When TaBi3Ba2O12 in P-31m, trigonal is calculated with r²SCAN+rVV10, the average volume per atom is 16.8 Å^3/atom. When PbScS2 in R-3m is calculated with DFT-r2SCAN, the average volume per atom is 23.0 Å^3/atom. When LiTlBa2Mg4W2O24P4 in R3, rhombohedral is calculated with r²SCAN+rVV10, the average volume per atom is 12.5 Å^3/atom. When Cs7CaTe5F23 in P-1 is calculated with r²SCANh, the average volume per atom is 23.4 Å^3/atom. When Ti3B4C2 in R-3m is calculated with DFT-r2SCAN, the average volume per atom is 9.2 Å^3/atom. We ran DFT-r2SCAN on CsZr9Se12 in P-62m and found that its average volume per atom is 26.0 Å^3/atom. We ran r²SCAN+U on AuCo7As16O48 in C2/m, monoclinic and found that its average volume per atom is 10.1 Å^3/atom. When CuBiSrS3 in Pnma, orthorhombic is calculated with DFT-r2SCAN, the average volume per atom is 22.8 Å^3/atom. When BaCuSF (barium copper sulfide fluoride) in P4/nmm, tetragonal is calculated with DFT-r2SCAN, the average volume per atom is 19.0 Å^3/atom. When W4OsTe11O48 in P-1, triclinic is calculated with r²SCANh, the average volume per atom is 11.7 Å^3/atom. When HgAuMn in I4mm, tetragonal is calculated with DFT-r2SCAN, the average volume per atom is 18.2 Å^3/atom. When olivine-type Mg2SiS4 is calculated with r²SCAN+rVV10, the average volume per atom is 19.8 Å^3/atom.